Relaxed structures from a DFT study of interstitial O near the interface of Al2O3 on Ga-terminated GaAs(001)

They can include metastable forms and reference structures, such as a clean host or a free molecule. Learned potentials proposed many of the starting structures, and made any amorphous part.

A periodic cell (Al56As48Ga56H2O96, charge -2), relaxed in r2SCAN:
258
Lattice="11.3358 0 0 0 11.3358 0 -0.0466 0.1965 31.2178" pbc="T T T"
Ga 8.67 8.721 0.15
O 1.748 4.089 0.235
Ga 2.591 8.832 0.242
Ga 8.169 2.765 0.252
Ga 5.765 5.518 0.3
Ga 0.144 11.252 0.301
Ga 5.285 0.49 0.501
Ga 2.877 2.921 0.997
As 9.82 4.301 1.355
As 7.017 7.304 1.409
As 1.278 7.166 1.468
As 4.115 10.077 1.709
As 9.927 10.062 1.736
As 1.362 1.317 1.89
As 6.993 1.475 1.871
As 4.377 4.47 1.964
Ga 8.361 5.731 2.799
Ga 11.232 2.94 2.953
Ga 5.624 8.621 3.004
Ga 2.704 5.884 3.055
Ga 11.304 8.509 3.067
Ga 8.488 0.055 3.188
Ga 5.711 2.974 3.327
Ga 2.778 11.334 3.313
As 9.726 7.091 4.28
As 1.356 4.32 4.394
As 9.881 1.566 4.51
As 4.195 7.254 4.486
As 7.046 9.977 4.524
As 4.221 1.514 4.599
As 7.152 4.435 4.557
As 1.349 9.891 4.616
Ga 11.059 5.598 5.656
Ga 11.283 0.082 5.921
Ga 2.749 2.946 5.923
Ga 5.616 5.804 5.895
Ga 8.484 8.512 5.882
Ga 5.709 0.141 5.965
Ga 8.493 2.95 5.974
Ga 2.961 8.71 6.022
O 0.449 7.102 6.368
As 1.37 1.504 7.341
As 4.209 4.361 7.316
As 7.035 7.187 7.344
As 9.896 9.965 7.328
As 7.092 1.55 7.386
As 9.898 4.336 7.375
As 4.326 10.126 7.414
As 1.626 7.487 7.629
Ga 8.495 0.065 8.746
Ga 2.812 0.134 8.796
Ga 11.292 2.9 8.769
Ga 5.626 2.957 8.775
Ga 2.82 5.72 8.797
Ga 8.469 5.777 8.754
Ga 5.658 8.616 8.797
Ga -0.01 8.729 8.93
As 4.231 1.538 10.216
As 9.882 1.492 10.199
As 1.365 4.329 10.169
As 7.051 4.385 10.202
As 4.2 7.219 10.2
As 9.87 7.205 10.198
As 7.08 10.031 10.201
As 1.418 10.131 10.321
Ga 5.649 0.087 11.613
Ga 2.756 2.925 11.594
Ga 8.395 2.862 11.59
Ga 5.623 5.81 11.61
Ga 11.291 5.763 11.564
Ga 8.45 8.601 11.636
Ga 11.288 0.158 11.705
Ga 2.789 8.607 11.683
As 9.882 4.303 12.931
As 4.158 4.369 12.954
As 1.336 7.14 13.041
As 7.009 1.471 13.098
As 1.383 1.568 13.105
As 6.987 7.257 13.073
As 4.269 10.035 13.077
As 9.889 9.988 13.068
Ga 8.478 5.747 14.257
Ga 5.468 2.924 14.381
Ga 2.746 5.687 14.43
Ga 2.884 0.163 14.458
Ga 11.255 2.994 14.471
Ga 11.304 8.578 14.494
Ga 8.402 11.29 14.494
Ga 5.55 8.601 14.631
As 6.968 4.419 15.579
As 9.849 1.468 15.808
As 9.829 7.04 15.831
As 1.572 9.964 15.793
As 3.992 7.147 15.905
As 4.103 1.661 16.01
As 1.357 4.313 15.972
As 7.095 9.94 16.13
Ga 8.195 2.866 16.886
Ga 0.184 0.165 16.989
Ga 5.589 5.757 17.06
Ga 5.782 0.379 17.204
Ga 0.144 5.956 17.308
Ga 8.177 7.969 17.362
Ga 2.331 2.69 17.624
Ga 2.647 8.525 17.64
O 6.958 1.769 17.904
O 0.901 7.647 17.914
O 6.637 7.081 17.985
H 4.996 4.69 18.077
O 1.217 1.213 18.235
O 11.125 10.371 18.441
O 8.683 3.674 18.459
O 4.299 8.379 18.659
O 4.764 11.2 18.689
Al 11.097 8.665 18.809
O 11.233 5.072 18.929
O 9.432 7.947 18.885
O 2.775 3.88 19.029
O 2.282 9.968 19.243
Al 7.529 2.431 19.499
Al 5.802 7.607 19.541
Al 1.084 11.266 19.565
Al 10.008 3.871 19.675
Al 3.975 9.739 19.78
Al 5.201 0.769 20.089
O 6.378 3.771 20.098
Al 4.369 4.04 20.06
Al 1.366 4.741 20.108
O 4.922 6.055 20.233
O 6.909 0.739 20.325
O 9.108 2.312 20.336
O 1.882 6.585 20.283
O 0.313 3.162 20.367
O 7.325 6.915 20.429
O 6.064 9.292 20.457
Al 8.874 7.67 20.588
O -0.017 8.59 20.596
O 4.341 2.214 20.674
Al 7.214 5.2 20.806
O 10.883 11.276 20.778
O 9.034 4.921 20.86
O 1.843 0.868 21.024
Al 3.462 6.679 21.044
O 8.731 9.356 21.116
O 3.81 8.436 21.175
Al 7.326 10.49 21.198
O 4.276 11.002 21.187
O 3.099 4.656 21.286
Al 9.732 1.124 21.358
Al 0.583 7.071 21.407
Al 10.398 9.79 21.584
Al 0.895 2.203 21.674
O 0.308 5.293 21.655
Al 3.389 1.168 21.811
O 9.882 7.135 22.062
O 8.563 0.235 22.227
Al 5.016 9.276 22.228
Al 9.991 5.263 22.387
O 6.755 5.208 22.53
O 10.768 1.828 22.632
O 2.155 2.75 22.824
O 6.467 10.327 22.845
O 3.544 6.548 22.925
Al 2.981 4.482 23.036
O 1.054 7.682 23.019
O 6.029 7.872 23.036
O 6.675 2.114 23.254
O 9.027 3.852 23.309
Al 5.388 6.184 23.325
O 10.748 9.688 23.321
O 3.984 0.859 23.458
Al 7.236 3.796 23.501
O 4.627 4.365 23.633
O 3.726 9.41 23.606
Al 7.651 0.346 23.748
Al 10.647 7.617 23.821
Al 2.651 7.922 23.789
Al 9.843 2.455 24.002
O 10.638 5.823 24.024
Al 7.128 8.868 24.078
O 1.492 0.692 24.281
Al 5.335 1.63 24.268
Al 0.378 10.673 24.461
Al 3.079 10.897 24.458
Al 1.539 2.576 24.61
O 2.018 4.45 24.559
O 8.241 10.193 24.567
O 8.771 7.812 24.674
O 8.758 1.393 24.831
O 11.158 3.081 24.964
O 1.756 9.693 25.013
O 6.83 4.216 25.148
O 5.307 6.283 25.08
O 6.415 0.501 25.2
Al 5.021 4.453 25.419
Al 10.876 4.804 25.394
O 4.694 2.646 25.529
O 2.326 7.189 25.47
Al 9.479 9.387 25.495
O 11.016 8.171 25.566
O 6.11 8.963 25.619
O 10.605 10.784 25.811
O 3.981 11.395 25.941
Al 2.243 5.468 26.015
Al 1.33 8.468 26.231
O 9.395 5.135 26.317
Al 5.859 7.34 26.335
Al 7.796 1.151 26.409
O 2.035 2.312 26.368
Al 5.65 10.533 26.374
Al 8.966 7.104 26.492
Al 3.707 1.73 26.608
O 3.751 4.865 26.637
Al 7.616 4.572 26.708
O 0.625 5.239 26.733
O 7.344 6.511 26.815
O 7.925 2.783 27.023
O 8.871 8.915 27.085
Al 10.547 11.098 27.54
O 4.609 7.242 27.567
O 6.697 11.495 27.597
O 2.097 9.021 27.747
O 9.091 0.701 27.78
Al 0.868 2.306 27.768
O 6.041 4.526 27.762
O 4.833 9.847 27.851
O 0.712 0.56 28.001
O 10.677 3.167 27.977
O 9.952 6.924 27.981
Al 10.406 5.183 28.088
O 4.356 1.68 28.221
Al 4.498 5.545 28.245
Al 9.017 2.654 28.413
Al 3.75 8.54 28.387
O 11.02 9.699 28.477
O 8.614 4.521 28.712
Al 9.659 8.56 28.756
Al 4.82 11.313 28.79
Al 1.428 10.354 28.912
O 1.87 2.849 29.106
O 3.01 5.412 29.083
Al 7.695 11.469 29.213
Al 6.936 4.853 29.267
O 3.018 11.305 29.293
Al 3.142 1.733 29.545
O 0.101 5.347 29.562
O 5.661 6.023 29.693
O 8.444 9.868 29.684
Al 1.712 4.587 29.784
O 8.282 1.856 29.855
O 3.531 8.497 30.064
O 6.018 11.455 30.079
H 10.799 0.95 30.368
O 9.792 7.749 30.447
O 1.177 10.126 30.683
O 6.888 4.226 30.898
O 3.967 1.999 31.048
Ga 10.859 6.276 31.129

A periodic cell (Al56As48Ga56H2O96), relaxed in HSE06:
258
Lattice="11.3358 0 0 0 11.3358 0 -0.0466 0.1965 31.2178" pbc="T T T"
Ga 8.682 8.687 0.141
Ga 8.181 2.732 0.239
O 1.755 4.067 0.228
Ga 2.577 8.807 0.214
Ga 5.815 5.485 0.311
Ga 0.147 11.245 0.311
Ga 5.277 0.448 0.47
Ga 2.88 2.888 0.968
As 9.868 4.268 1.325
As 1.269 7.138 1.465
As 7.085 7.252 1.465
As 4.117 10.025 1.685
As 9.911 10.037 1.732
As 6.985 1.431 1.847
As 1.359 1.317 1.915
As 4.388 4.425 1.949
Ga 8.54 5.731 2.831
Ga 11.235 2.953 2.976
Ga 2.707 5.828 3.026
Ga 5.616 8.575 2.993
Ga 11.313 8.52 3.053
Ga 8.46 11.353 3.186
Ga 5.73 2.937 3.304
Ga 2.805 11.308 3.282
As 1.32 4.351 4.445
As 7.272 4.382 4.442
As 9.852 7.112 4.431
As 9.877 1.528 4.488
As 4.181 7.189 4.465
As 7.003 9.93 4.518
As 4.227 1.472 4.588
As 1.353 9.888 4.587
Ga 5.753 5.749 5.722
Ga 11.276 0.067 5.905
Ga 2.706 2.892 5.882
Ga 11.25 5.744 5.914
Ga 8.43 8.504 5.915
Ga 8.513 2.916 5.955
Ga 2.796 8.528 6.009
Ga 5.63 11.371 5.978
As 4.474 4.137 7.042
As 7.084 1.467 7.341
As 6.977 7.134 7.347
As 9.826 10.001 7.307
As 1.328 1.489 7.356
As 9.867 4.343 7.382
As 1.248 7.215 7.379
As 4.179 9.992 7.393
O 3.946 5.543 7.924
Ga 2.75 0.078 8.796
Ga 8.464 0.059 8.766
Ga 5.658 2.846 8.756
Ga 11.247 2.907 8.784
Ga 8.407 5.743 8.777
Ga 5.565 8.559 8.803
Ga 11.211 8.648 8.787
Ga 2.576 6.013 9.008
As 4.181 1.504 10.185
As 9.825 1.496 10.216
As 1.319 4.324 10.193
As 6.964 4.352 10.206
As 9.807 7.191 10.186
As 1.322 10.028 10.247
As 7.021 10.008 10.169
As 4.123 7.322 10.357
Ga 5.622 0.089 11.595
Ga 2.746 2.924 11.587
Ga 8.366 2.893 11.625
Ga 5.559 5.814 11.635
Ga 11.253 5.779 11.574
Ga 8.405 8.61 11.623
Ga 11.257 0.123 11.667
Ga 2.733 8.697 11.789
As 9.855 4.329 12.939
As 4.124 4.359 12.974
As 6.972 1.472 13.105
As 1.359 1.554 13.067
As 1.291 7.148 13.073
As 6.956 7.265 13.063
As 9.852 9.987 13.057
As 4.243 10.105 13.108
Ga 8.458 5.778 14.263
Ga 5.47 2.959 14.416
Ga 11.252 3.005 14.445
Ga 2.862 0.214 14.484
Ga 2.747 5.719 14.461
Ga 11.275 8.605 14.519
Ga 8.412 11.327 14.498
Ga 5.523 8.626 14.617
As 6.971 4.451 15.595
As 9.855 1.5 15.801
As 9.812 7.058 15.84
As 1.564 9.979 15.79
As 3.979 7.205 15.913
As 4.107 1.679 16.026
As 1.335 4.326 15.968
As 7.072 9.967 16.094
Ga 8.208 2.898 16.901
Ga 0.207 0.206 16.984
Ga 5.599 5.832 17.06
Ga 5.805 0.408 17.239
Ga 0.145 5.992 17.334
Ga 8.186 8.035 17.357
Ga 2.363 2.736 17.619
Ga 2.631 8.594 17.698
O 6.987 1.784 17.899
O 0.887 7.693 17.912
O 6.646 7.172 17.962
H 5.008 4.76 18.058
O 1.277 1.246 18.192
O 11.157 10.421 18.438
O 8.699 3.693 18.466
O 4.302 8.402 18.655
O 4.788 11.23 18.703
Al 11.089 8.716 18.815
O 11.243 5.088 18.929
O 9.413 8.024 18.865
O 2.811 3.896 19.014
O 2.312 9.989 19.221
Al 7.54 2.442 19.508
Al 5.804 7.626 19.553
Al 1.113 11.297 19.557
Al 10.02 3.882 19.687
Al 4.012 9.756 19.798
Al 5.207 0.789 20.119
O 6.38 3.785 20.085
Al 4.378 4.051 20.084
Al 1.372 4.759 20.127
O 4.92 6.064 20.23
O 6.917 0.757 20.327
O 9.127 2.312 20.32
O 1.882 6.6 20.288
O 0.332 3.176 20.352
O 7.338 6.916 20.403
O 6.066 9.31 20.453
Al 8.876 7.695 20.584
O -0.029 8.599 20.589
O 4.348 2.234 20.691
Al 7.223 5.206 20.809
O 10.898 11.283 20.783
O 9.036 4.921 20.863
O 1.853 0.892 20.998
Al 3.464 6.694 21.048
O 8.732 9.373 21.115
O 3.832 8.445 21.169
Al 7.329 10.506 21.21
O 4.274 11.021 21.189
O 3.084 4.66 21.281
Al 9.738 1.128 21.356
Al 0.572 7.078 21.408
O 0.3 5.301 21.646
Al 10.398 9.802 21.594
Al 0.896 2.213 21.665
Al 3.382 1.193 21.824
O 9.886 7.143 22.049
O 8.569 0.242 22.228
Al 5.028 9.27 22.247
Al 9.988 5.27 22.389
O 6.757 5.208 22.527
O 10.769 1.848 22.619
O 2.168 2.737 22.813
O 6.475 10.328 22.847
O 3.551 6.555 22.918
Al 2.988 4.479 23.034
O 1.056 7.687 23.012
O 6.044 7.873 23.037
O 6.68 2.112 23.264
O 9.025 3.858 23.313
Al 5.393 6.187 23.327
O 10.751 9.684 23.325
O 3.989 0.857 23.458
Al 7.234 3.797 23.506
O 4.635 4.376 23.622
O 3.732 9.405 23.602
Al 7.665 0.346 23.756
Al 10.655 7.623 23.821
Al 2.652 7.924 23.789
Al 9.842 2.46 23.998
O 10.638 5.828 24.018
Al 7.142 8.862 24.087
O 1.495 0.679 24.269
Al 5.342 1.618 24.274
Al 3.086 10.894 24.45
Al 0.386 10.66 24.468
Al 1.541 2.563 24.604
O 2.029 4.434 24.551
O 8.249 10.189 24.57
O 8.782 7.811 24.678
O 8.768 1.391 24.834
O 11.164 3.082 24.95
O 1.77 9.683 25.004
O 5.314 6.282 25.079
O 6.428 0.496 25.206
O 6.826 4.209 25.154
Al 5.02 4.454 25.408
Al 10.883 4.802 25.383
O 4.687 2.646 25.515
O 2.327 7.18 25.462
Al 9.489 9.379 25.496
O 11.027 8.169 25.563
O 6.124 8.951 25.621
O 10.617 10.771 25.819
O 3.996 11.391 25.928
Al 2.252 5.458 26.004
Al 1.339 8.46 26.22
O 9.406 5.124 26.319
Al 5.87 7.329 26.339
Al 7.8 1.145 26.41
O 2.033 2.29 26.363
Al 5.657 10.52 26.361
Al 8.977 7.093 26.491
Al 3.71 1.723 26.593
O 3.761 4.868 26.634
Al 7.62 4.566 26.707
O 0.634 5.228 26.722
O 7.356 6.5 26.812
O 7.931 2.774 27.029
O 8.89 8.902 27.091
Al 10.545 11.075 27.547
O 4.627 7.231 27.579
O 6.69 11.485 27.6
O 2.095 9.012 27.738
O 9.082 0.674 27.788
Al 0.87 2.287 27.763
O 6.057 4.524 27.779
O 4.837 9.833 27.834
O 0.704 0.545 28.014
O 10.685 3.153 27.978
O 9.963 6.907 27.98
Al 10.421 5.166 28.072
O 4.359 1.669 28.206
Al 4.52 5.535 28.25
Al 9.025 2.648 28.412
Al 3.752 8.535 28.374
O 11.022 9.689 28.499
O 8.633 4.506 28.721
Al 9.674 8.536 28.75
Al 4.843 11.309 28.754
Al 1.434 10.345 28.904
O 1.874 2.823 29.103
O 3.053 5.363 29.107
Al 7.706 11.446 29.199
Al 6.96 4.849 29.269
O 3.034 11.281 29.271
Al 3.146 1.704 29.52
O 0.125 5.336 29.552
O 5.697 6.019 29.72
O 8.438 9.835 29.7
Al 1.733 4.559 29.774
O 8.303 1.838 29.859
O 3.511 8.467 30.047
O 6.022 11.437 30.064
H 10.785 0.96 30.4
O 9.802 7.715 30.45
O 1.188 10.139 30.689
O 6.924 4.214 30.903
O 3.948 1.947 31.044
Ga 10.887 6.252 31.104

A periodic cell (Al56As48Ga56H2O96, charge -2), relaxed in HSE06:
258
Lattice="11.3358 0 0 0 11.3358 0 -0.0466 0.1965 31.2178" pbc="T T T"
O 1.762 4.082 0.209
Ga 8.669 8.69 0.162
Ga 2.565 8.82 0.236
Ga 8.167 2.745 0.269
Ga 5.793 5.493 0.329
Ga 0.126 11.26 0.325
Ga 5.262 0.482 0.5
Ga 2.862 2.898 0.984
As 9.811 4.288 1.384
As 1.241 7.157 1.461
As 7.079 7.251 1.466
As 4.094 10.063 1.69
As 9.892 10.054 1.739
As 1.339 1.328 1.924
As 6.96 1.471 1.881
As 4.37 4.43 1.953
Ga 11.214 2.958 3.01
Ga 8.42 5.687 2.955
Ga 2.682 5.841 3.011
Ga 5.618 8.607 2.964
Ga 11.33 8.568 3.085
Ga 8.444 0.041 3.205
Ga 2.75 11.298 3.328
Ga 5.736 3.01 3.373
As 9.847 7.12 4.399
As 4.15 7.246 4.353
As 9.839 1.558 4.518
As 1.325 4.353 4.455
As 6.99 9.948 4.532
As 4.2 1.504 4.561
As 7.06 4.523 4.654
As 1.38 9.844 4.669
Ga 11.279 0.064 5.89
Ga 2.72 2.888 5.925
Ga 8.441 2.986 5.944
Ga 11.214 5.74 5.899
Ga 8.49 8.539 5.895
Ga 5.634 0.127 5.972
Ga 5.349 6.024 6.151
Ga 2.973 8.394 6.187
As 4.182 4.214 7.331
As 9.839 10.025 7.324
As 1.299 1.496 7.36
As 7.073 1.523 7.369
As 9.882 4.314 7.385
As 1.206 7.163 7.357
O 4.181 7.182 7.35
As 7.147 7.162 7.366
As 4.181 10.15 7.386
Ga 2.998 5.987 8.534
Ga 5.37 8.367 8.551
Ga 2.748 0.143 8.807
Ga 5.598 2.876 8.781
Ga 11.298 2.943 8.826
Ga 8.482 5.732 8.797
Ga 11.213 8.608 8.782
Ga 8.418 11.381 8.792
As 1.454 4.422 10.067
As 6.948 9.928 10.091
As 4.189 1.503 10.244
As 9.849 1.478 10.201
As 7.005 4.333 10.213
As 9.835 7.184 10.233
As 1.352 9.999 10.226
As 4.166 7.193 10.34
Ga 2.709 2.963 11.541
Ga 0.003 5.733 11.511
Ga 11.278 0.096 11.642
Ga 8.4 2.861 11.617
Ga 8.381 8.64 11.576
Ga 5.667 11.375 11.561
Ga 5.615 5.777 11.659
Ga 2.753 8.607 11.725
As 9.898 4.317 12.914
As 1.376 1.541 13.049
As 4.136 4.332 12.977
As 9.861 9.97 13.045
As 6.981 1.448 13.1
As 1.304 7.119 13.073
As 6.995 7.259 13.071
As 4.257 10.052 13.067
Ga 8.497 5.759 14.241
Ga 2.88 0.178 14.436
Ga 5.481 2.931 14.403
Ga 11.266 2.979 14.424
Ga 2.768 5.702 14.447
Ga 11.287 8.588 14.493
Ga 8.43 11.317 14.479
Ga 5.54 8.606 14.594
As 6.991 4.435 15.581
As 9.866 1.487 15.804
As 9.828 7.045 15.841
As 1.575 9.969 15.781
As 4.004 7.177 15.911
As 4.112 1.649 16.014
As 1.345 4.31 15.962
As 7.085 9.957 16.087
Ga 8.215 2.883 16.895
Ga 0.22 0.195 16.976
Ga 5.627 5.809 17.056
Ga 5.81 0.391 17.226
Ga 0.156 5.975 17.322
Ga 8.198 8.032 17.342
Ga 2.374 2.727 17.601
Ga 2.658 8.559 17.647
O 6.986 1.777 17.909
O 0.911 7.673 17.917
O 6.665 7.159 17.969
H 5.037 4.745 18.079
O 1.283 1.241 18.198
O 11.164 10.414 18.441
O 8.703 3.68 18.471
O 4.311 8.393 18.663
O 4.799 11.208 18.703
Al 11.114 8.705 18.806
O 11.248 5.081 18.933
O 9.432 8.019 18.865
O 2.812 3.885 19.019
O 2.311 9.988 19.232
Al 7.548 2.443 19.505
Al 5.818 7.625 19.545
Al 1.121 11.296 19.549
Al 10.024 3.879 19.688
Al 4 9.748 19.79
Al 5.221 0.774 20.107
O 6.389 3.782 20.097
Al 4.385 4.044 20.073
Al 1.378 4.75 20.119
O 4.939 6.067 20.238
O 6.927 0.748 20.333
O 9.129 2.312 20.332
O 1.893 6.586 20.294
O 0.334 3.171 20.362
O 7.351 6.918 20.41
O 6.079 9.3 20.469
Al 8.889 7.698 20.575
O -0.014 8.593 20.587
O 4.359 2.221 20.68
Al 7.224 5.21 20.813
O 10.904 11.286 20.786
O 9.04 4.919 20.866
O 1.86 0.89 21.007
Al 3.478 6.689 21.048
O 8.746 9.375 21.114
O 3.829 8.444 21.174
Al 7.338 10.501 21.215
O 4.285 11.013 21.189
O 3.109 4.655 21.287
Al 9.742 1.125 21.362
Al 0.583 7.072 21.407
O 0.306 5.298 21.65
Al 10.415 9.798 21.584
Al 0.902 2.209 21.673
Al 3.398 1.182 21.813
O 9.892 7.144 22.048
O 8.571 0.245 22.236
Al 5.033 9.271 22.238
Al 9.992 5.272 22.388
O 6.761 5.213 22.533
O 10.773 1.846 22.627
O 2.166 2.748 22.82
O 3.554 6.555 22.923
O 6.479 10.328 22.852
Al 2.996 4.484 23.04
O 1.06 7.686 23.012
O 6.043 7.876 23.046
O 6.678 2.12 23.271
O 9.026 3.86 23.314
Al 5.396 6.189 23.337
O 10.758 9.688 23.318
O 3.992 0.864 23.454
Al 7.235 3.804 23.515
O 4.64 4.38 23.637
O 3.734 9.411 23.599
Al 7.664 0.349 23.761
Al 10.656 7.627 23.817
Al 2.654 7.928 23.789
Al 9.842 2.463 24
O 10.637 5.832 24.018
Al 7.137 8.87 24.096
O 1.495 0.684 24.268
Al 5.341 1.624 24.282
Al 3.088 10.9 24.448
Al 0.387 10.665 24.465
Al 1.54 2.576 24.606
O 2.029 4.445 24.553
O 8.251 10.193 24.573
O 8.778 7.816 24.678
O 8.769 1.394 24.834
O 11.162 3.091 24.951
O 1.771 9.687 24.998
O 5.315 6.291 25.086
O 6.427 0.5 25.206
O 6.833 4.223 25.161
Al 5.029 4.46 25.428
Al 10.874 4.811 25.389
O 4.688 2.65 25.525
O 2.324 7.188 25.463
Al 9.489 9.382 25.5
O 11.027 8.178 25.555
O 6.118 8.964 25.63
O 10.618 10.775 25.816
O 3.994 11.4 25.923
Al 2.245 5.465 26.013
Al 1.335 8.469 26.22
O 9.396 5.138 26.314
Al 5.865 7.34 26.347
Al 7.805 1.142 26.417
O 2.027 2.298 26.36
Al 5.657 10.535 26.381
Al 8.966 7.102 26.497
Al 3.703 1.727 26.599
O 3.755 4.873 26.629
Al 7.619 4.571 26.727
O 0.626 5.236 26.721
O 7.347 6.513 26.822
O 7.918 2.775 27.024
O 8.883 8.909 27.088
Al 10.543 11.086 27.547
O 4.616 7.249 27.577
O 6.709 11.482 27.595
O 2.084 9.027 27.733
O 9.093 0.697 27.776
Al 0.855 2.3 27.761
O 6.03 4.533 27.761
O 4.821 9.852 27.842
O 0.699 0.558 28.005
O 10.666 3.165 27.973
O 9.954 6.919 27.977
Al 10.395 5.177 28.087
O 4.344 1.667 28.212
Al 4.487 5.553 28.251
Al 9.008 2.643 28.413
Al 3.734 8.546 28.377
O 11.011 9.695 28.492
O 8.591 4.518 28.687
Al 9.657 8.55 28.766
Al 4.798 11.306 28.795
Al 1.416 10.35 28.923
O 2.97 5.431 29.035
O 1.866 2.851 29.084
Al 7.683 11.454 29.221
Al 6.918 4.841 29.269
O 3.002 11.301 29.278
Al 3.123 1.726 29.528
O 0.076 5.334 29.571
O 5.637 5.99 29.718
O 8.426 9.845 29.695
Al 1.701 4.591 29.767
O 8.281 1.844 29.856
O 3.493 8.508 30.043
O 6.002 11.45 30.072
H 10.786 0.956 30.38
O 9.779 7.724 30.445
O 1.167 10.145 30.694
O 6.912 4.22 30.897
O 3.938 1.973 31.033
Ga 10.849 6.257 31.147
